According to r²SCAN+U, Ag2NiO4Pd [P2/m] has a vibrational free energy at 50 K of 61 meV/atom, a vibrational free energy at 100 K of 58 meV/atom, a vibrational free energy at 200 K of 47 meV/atom, a vibrational free energy at 298 K of 28 meV/atom, a vibrational free energy at 600 K of -68 meV/atom and a vibrational free energy at 1000 K of -250 meV/atom. According to r2SCAN meta-GGA, BiFeSe [Pbca] has a vibrational free energy at 50 K of 22 meV/atom, a vibrational free energy at 100 K of 16 meV/atom, a vibrational free energy at 200 K of -10 meV/atom, a vibrational free energy at 298 K of -48 meV/atom, a vibrational free energy at 600 K of -207 meV/atom and a vibrational free energy at 1000 K of -478 meV/atom. At the r²SCAN with spin–orbit coupling level, YIrSi3 [I4mm] (remark: The undoped crystal's own electrons and holes change the coefficient by 10 μV/K or more up to 10²¹ per cm³ at 300 K, up to 10²¹ at 600 K and up to 10²¹ at 900 K, and the second set's often at heavier doping and lower temperature too. Those values hang on the overlap, and on giving electrons and holes the same relaxation time. HSE06 gives these bands no gap) shows an intrinsic carrier concentration at room temperature of 3.4e+21 per cm³, an intrinsic carrier concentration at 600 K of 3.4e+21 per cm³ and an intrinsic carrier concentration at 900 K of 3.5e+21 per cm³. At the r2SCAN meta-GGA level, O8Pd4Sr [R-3m] shows an average second-order on-site IFC of Sr atoms of 89 N/m, an average second-order on-site IFC of Pd atoms of 476 N/m and an average second-order on-site IFC of O atoms of 200 N/m.